Within RPBE//rev-vdW-DF2, the reaction Rh(C2H4)2(Cp)* → Rh(C2H4)(Cp)* + C2H4* on Rh(111) precovered with 1.3 (Cp) per nm² (surface cell area 1.57 nm²) is found to have a coverage-induced shift of the transition-state energy from its clean-surface value, both relative to the gas phase of -0.22 eV. The reaction C3H10NSi* + H2 → C3H11NSi + H* at a full inhibitor layer of hexamethyldisilazane (bound by SiMe3(NHSiMe3) → SiC3H10N* + SiC3H9*; 1.3 per nm²) on Mo (110), bare (1.54 nm² supercell) was studied in r2SCAN+rVV10, where its H–N separation at the saddle point for the bond that forms equals 1.36 Å, its transition-state distance of the cleaved H-H bond equals 2.12 Å, its shorter of the two scissile nitrogen–molybdenum bond distances at the transition state equals 2.22 Å, its nitrogen–molybdenum distance in the transition state for the longer of the two such bonds broken in the reaction equals 2.56 Å, its lower bound on the imaginary frequency of the transition state equals 1367 cm^-1 and its ΔE_ZPE of the transition state with respect to the isolated reactants equals 0.04 eV. Interstitial N in LaSi2 (I41/amd) was studied in PBEsol (remark: not checked against measurements), where its defect formation energy relative to the lowest-energy N site at the La-rich limit where a native defect becomes spontaneous equals 0.20 eV, its defect formation energy relative to the lowest-energy N site at the Si-rich limit where a native defect becomes spontaneous equals 0.00 eV and its ΔEf relative to the most stable N site (midpoint chemical potentials) equals 0.00 eV. Sn_Ga accompanied by added H near the interface of an a-SiO2 layer on a-InGaZnO4 (model #2) (3.9 Å into the a-InGaZnO4 from interface 1) was studied in HSE06 (remark: one site in one model), where its net spin magnetic moment in charge state +2 equals 0.00 μ_B. NiAs-type PtPb (grain-boundary-free, perfectly rough surfaces (p = 0), orientationally averaged) was studied in r2SCAN + spin-orbit coupling + a Boltzmann size-effect model (remark: not checked against measurements; its bulk resistivity comes from a calculation that missed its lab check), where its line resistivity at 295 K (5 nm CD, aspect ratio 1) equals 49.1 μΩ cm, its line resistivity at 295 K (10 nm CD, aspect ratio 1) equals 35.8 μΩ cm, its line resistivity at 295 K (20 nm CD, aspect ratio 1) equals 29.3 μΩ cm and its line resistivity at 295 K (50 nm CD, aspect ratio 1) equals 25.7 μΩ cm. An O atom (in O2; bonded to O, and to Si of the surface; one of 2 alike) of reacted O2 (inserted into a surface Si-Si bond) on dimerized (100) surface of Si0.5Ge0.5 with (2×1) periodicity and one hydrogen atom adsorbed on each dimer atom (areal coverage of 0.82 per square nanometer) was studied in HSE06 ΔSCF on r2SCAN+rVV10 geometries (remark: not checked against measurements; one random arrangement of the alloy; other products may be lower; less sure, as electrons probably drifted into a level that the hole pulls down), where its O 1s chemical shift referenced to the oxygen atom bonded to 2 H in the free H2O molecule equals -3.42 eV. Within r2SCAN, C at the Ir(111)/TiN(111) coincidence interface with Ti-terminated TiN (1.02 nm² of interface per solute atom, surface cell ratio 16:13, relative rotation 13.9°, residual TiN strain 0.8% / 0.8%) (remark: not checked against measurements; an idealized interface, with no sites tried inside the TiN; the conductor would break within itself first) is found to have a free surface segregation energy, bulk Ir interstitial site → TiN fracture surface (negative when surface-bound) of -2.66 eV. Within r2SCAN+rVV10, a free-standing (111) film of 5 cation layers cut from polar orthorhombic (Pca21) HfO2 (polar axis c, with 2 × (OH⁻ added on the positive face and H⁺ added on the negative face) per 45 Å² cell) (remark: not checked against measurements; sensitive to the arrangement of H) is found to have a vacuum level on the side the polarization points toward minus that on the opposite side of 0.07 eV and an ionization energy shift with respect to the bare film (referenced to the bulk band edge, average of both faces) of -1.81 eV. An F atom (bonded to Al of the surface) of reacted CF2 (split into CF (on Al) and F (on Al)) on bare (111)-oriented aluminum surface (areal coverage of 0.91 per square nanometer) was studied in r2SCAN ΔSCF on r2SCAN+rVV10 geometries (remark: not checked against measurements; other products may be lower), where its F 1s CLS vs. C-bonded F in gas-phase CF2 (WF of the adsorbate-free surface added) equals -7.63 eV, its initial-state contribution to the F 1s core-level shift relative to F bonded to C in gas-phase CF2, with the work function of the adsorbate-free surface added equals -4.32 eV and its F 1s core-level shift minus its initial-state part, both relative to F bonded to C in gas-phase CF2 and with the adsorbate-free surface work function added equals -3.31 eV. MgZn2-type ScOs2 (r2SCAN-optimized geometry) was studied in HSE06 + Boltzmann transport with a constant mean free path (remark: the same calculation in r2SCAN missed its lab check; so anisotropic that a polycrystal's value can lie far from the mean), where its 295 K Hall concentration (unsigned, from the mean Hall coefficient) equals 20.2 ×10²² cm⁻³ and its Hall mobility per nm of mean free path at 295 K equals 0.266 cm²/(V s). Within PBE0-D3(BJ), gaseous [Zr(SH)4]2 is found to have a dipole moment of 2.27 D, a highest occupied molecular orbital eigenvalue, ε_HOMO of -7.52 eV, a calculated HOMO–LUMO gap of 4.37 eV, a zero-point vibrational energy of 194.9 kJ mol⁻¹, a standard-state entropy at 298 K of 652 J/(mol K) and a strongest IR band position (harmonic) of 350 cm^-1. Within r2SCAN, an isolated [100] nanowire with a diameter of 0.79 nm, made of titanium trialuminide (Al3Ti) (I4/mmm, tetragonal) (D022 structure, 12 atoms per repeat, as Al9Ti3, 300 K, current along the wire) (remark: not checked against measurements; magnetic here, unlike the bulk, perhaps spuriously) is found to have a ballistic conductance G with a rigid -0.2 eV shift of the Fermi level of 2.04 G₀, a ballistic conductance G with a rigid -0.1 eV shift of the Fermi level of 1.57 G₀, a ballistic conductance G with a rigid +0.1 eV shift of the Fermi level of 1.46 G₀ and a ballistic conductance G with a rigid +0.2 eV shift of the Fermi level of 1.89 G₀. An O atom (bonded to 3 Ga and 1 Zn; 3.55 Å from the defect) at interstitial H (charge +1; as a hydroxyl; nearest metals Ga at 2.3 Å, Zn at 2.4 Å, Ga at 2.8 Å, In at 3.1 Å and Zn at 3.2 Å) in amorphous 4:2:3 indium-gallium-zinc oxide was studied in HSE06 on r2SCAN geometries (remark: such values missed their lab check; a learned potential made the glass), where its ¹⁷O NMR quadrupolar coupling parameter C_Q equals -2.33 MHz. Within r2SCAN, an O atom (bonded to 2 In and 1 Zn; 2.93 Å from the defect) at an O vacancy (charge +2; the missing O was bonded to 2 In and 2 Zn; nearest metals Zn at 2.0 Å, Zn at 2.4 Å, In at 2.4 Å, In at 2.7 Å and Zn at 3.0 Å) in amorphous 5:1:6 indium-gallium-zinc oxide (remark: not checked against measurements; a learned potential made the glass; without the cell's charged background, about 0.2 eV higher per unit of positive charge; with the core hole its sign may differ) is found to have an initial-state O 1s core-level shift (CLS) from the mean O binding energy in the defect-free film of 0.41 eV and an initial-state ΔBE(O 1s) vs. the same atom without the defect of 0.61 eV. Within optB88-vdW//rev-vdW-DF2, the dissociation step *Al(CH3)I2 → *AlI2 + *CH3 on the Al-terminated (001) facet of theta-phase CuAl2 (remark: this method puts whole depositions too far uphill) is found to have a reaction energy E_rxn, non-interacting separate adsorbates of 0.08 eV. a rutile TiO2 supercell (8 formula units) containing 1 oxygen vacancy and 2 Y substituting for Ti (lowest-energy site configuration examined, film of (001) orientation biaxially strained to -2%, C2 space group, axes as in ideal rutile with b ≥ a) was studied in LDA (remark: the same calculation in PBEsol on the r2SCAN+rVV10 structure missed its lab check; its symmetry isn't settled), where its optical relative permittivity parallel to a equals 5.49, its optical dielectric constant along the b axis equals 5.49 and its ε∞ along c equals 6.02. the gas-phase dissociative electron attachment e⁻ + Hf(OiPr)3 → Hf(OiPr)2 + OiPr⁻ was studied in B2GP-PLYP-D3(BJ)//ωB97X-D3(BJ) (remark: not checked against measurements), where its thermochemical reaction threshold ΔE(0 K) equals 3.22 eV. Within transition-state theory on ωB97M-V//PBE0-D3(BJ), the gas-phase reaction Al(OiPr)3 → Al(OH)(OiPr)2 + propene (remark: not checked against measurements) is found to have a log10 k_uni (s⁻¹) in the high-pressure limit at 200 °C of -14.5, a log10 k_uni (s⁻¹) in the high-pressure limit at 300 °C of -9.4 and a log10 k_uni (s⁻¹) in the high-pressure limit at 400 °C of -5.8. the gas-phase reaction TaCl4(OMe) → TaHCl4 + HCHO was studied in r2SCAN-D4//PBE0-D3(BJ) (remark: not checked against measurements; the saddle lies below the separated products), where its single-step barrier height in enthalpy at 298 K equals 223.5 kJ mol⁻¹. La on Hf's site (2.8 Å into the orthorhombic Hf0.5Zr0.5O2 from the electrode's outer plane that the polarization points towards; nearest its centre are La at 0.0 Å, O at 2.2 Å and O at 2.3 Å) in a stack of TiN(111)/o-Hf0.5Zr0.5O2/TiN(111) capacitor with 5.6 excess O atoms/nm² was studied in PBEsol on r2SCAN geometries (remark: atoms' shifts narrowly missed their lab check; one small model of the interface; the oxide has a head-to-head domain wall), where its defect-induced initial-state O 1s core-level shift for one atom 3.5 Å from the defect center equals -0.11 eV, its defect-induced initial-state Zr 3d core-level shift for one atom 3.5 Å from the defect center equals -0.26 eV, its defect-induced initial-state O 1s core-level shift for one atom 3.6 Å from the defect center equals -0.09 eV and its defect-induced initial-state Hf 4f core-level shift for one atom 3.7 Å from the defect center equals -0.03 eV. The reaction O-H* + Mo(C6H6)2 → O-Mo(C6H6)(C6H6·H)* on OH-terminated amorphous Ta2O5 (4.7 OH nm⁻²) (in-plane cell area 1.27 nm², pressure of the gas 10 Pa) was studied in transition-state theory on optB88-vdW//r2SCAN+rVV10 (remark: r2SCAN+rVV10 missed its lab check on sticking probabilities; a lower path may exist; a structure isn't fully relaxed; one patch of a glass that a learned potential made; the product can fall back, so it assumes a further step that takes 1 s; the slab has a lower form), where its base-10 logarithm of the per-site net rate in s⁻¹ at 150 °C, assuming no competing reactions equals -1.1, its base-10 logarithm of the per-site net rate in s⁻¹ at 250 °C, assuming no competing reactions equals -2.2, its base-10 logarithm of the per-site net rate in s⁻¹ at 350 °C, assuming no competing reactions equals -4.1 and its base-10 logarithm of the per-site net rate in s⁻¹ at 450 °C, assuming no competing reactions equals -5.5. One HCl molecule in H-free amorphous silicon oxycarbide with 9 at.% C (Si42C10O64 model) was studied in transition-state theory on PBE0-D3(BJ) on r2SCAN+rVV10 geometries (remark: not checked against measurements; the glass is a bond-switching model; for the intact gas, which may also react with the glass; uncertain by an order of magnitude or more; a real film may be far more permeable; in some cells the top is approximate, as no saddle converged), where its dilute-gas permeability at 200 °C (log10 of the value in mol/(m s Pa), median of 5 cells) equals -23.2, its dilute-gas permeability at 400 °C (log10 of the value in mol/(m s Pa), median of 5 cells) equals -21.0 and its dilute-gas permeability at 900 °C (log10 of the value in mol/(m s Pa), median of 5 cells) equals -18.7. Within r2SCAN, a Zn atom (bonded to 4 O; 2.49 Å from the defect) at interstitial H (charge -1; as H on metal; nearest metals Zn at 1.8 Å, In at 1.9 Å, Zn at 2.5 Å, Ga at 2.8 Å and In at 3.1 Å) in amorphous InGaZnO4 with a low mass density of 5.53 g cm⁻³ (remark: such values missed their lab check; a learned potential made the glass; usually not the lowest form at this charge) is found to have a ⁶⁷Zn NQCC (C_Q) of 22.4 MHz and a quadrupolar asymmetry of 0.17. An ordered monolayer of the aminosilane C8H21NSi (O-H* + R-SiMe2(NMe2) → O-SiMe2R* + HNMe2, R = butyl) on hydroxylated α-Al2O3(0001), with 15.3 bridging OH per nm² (2.56 molecules per nm², 2 per cell) was studied in BEEF-vdW on rev-vdW-DF2 geometries (remark: this kind of calculation missed its lab check; such changes were mostly too negative), where its ΔWF upon coating (vacuum-level offset, band bending not included) equals 0.36 eV. Within RPBE//r2SCAN+rVV10, the etch reaction SnF4(s) + CH4(g) → SnF3(CH3)(g) + HF(g) of bulk SnF4 (I4/mmm) (remark: only r2SCAN+rVV10 has a lab check's verdict) is found to have an overall ΔE per removed atom of 0.56 eV. The reaction Hf-N + H2O → Hf-OH + H-N of one molecule with one Hf-N bond in amorphous Hf2Si2O5N2 (at one 2.08 Å bond picked for a low transition state and for a low product, with the attacked Hf bonded to 3 N and 2 O, and the leaving N to 1 Si and 2 Hf at angles of 97° and 117° to the bond) was studied in PBE0-D3(BJ) on r2SCAN+rVV10 geometries (remark: a learned potential made the glass; the attacked bond doesn't fully break), where its calculated transition-state band gap at Γ equals 4.68 eV and its calculated Γ-point band gap of the product supercell equals 4.57 eV. Within r2SCAN+rVV10, a pseudomorphic Co overlayer on Os(0001) (remark: this method missed its lab check on wetting) is found to have a mean adatom binding energy in the first ML, gas-phase atom reference (positive = bound) of 4.96 eV and an energy per atom to bury the first monolayer beneath the top substrate layer of 0.56 eV. Within r2SCAN, the Σ43 (761)[-111] symmetric tilt grain boundary in fcc Cu is found to have a r_max of interstitial sites (site centre to nearest nucleus) of 2.01 Å. Within RPBE//r2SCAN+rVV10, the reaction Br* + H* → HBr(g) (recombinative desorption) at an atom of a step's edge and the lower terrace's nearest (Si-Br and C-H) on otherwise hydrogen-covered (000-1) face of 4H-SiC with bilayer steps (2.62 nm² surface cell) (remark: not checked against measurements; other bonds change too) is found to have a reaction energy with products at infinite separation of 3.84 eV, an energy change of reaction up to the adsorbed products of 3.53 eV and an energy required to desorb the gaseous product of 0.31 eV. Within detailed balance with unit sticking on rev-vdW-DF2, AlH3(N(CH3)3) adsorbed on the Ru(0001) surface (remark: this method missed its lab check on binding energies) is found to have a desorption rate constant at 200 °C, log10(k/s⁻¹) of -26.0, a desorption rate constant at 300 °C, log10(k/s⁻¹) of -18.5 and a desorption rate constant at 400 °C, log10(k/s⁻¹) of -13.2. zinc-blende-type Al0.67Sc0.33N alloyed with Si, with cation-site fractions of 12.5% Si and 4.17% compensating vacancies (fully relaxed Al24Sc16Si6N48 supercell, one special quasi-random structure) was studied in r2SCAN+rVV10 (remark: not checked against measurements), where its unit-cell dimension a equals 4.512 Å. Pca2₁ HfO2 with 12.5% Nd on cation sites, compensated by vacancies on 3.12% of O sites (fully relaxed Hf28Nd4O62 supercell, one special quasi-random structure) was studied in HSE06 (remark: not checked against measurements; the polar phase is strongly distorted; 4f levels left out), where its calculated band-gap energy (counting any defect levels) equals 5.7 eV.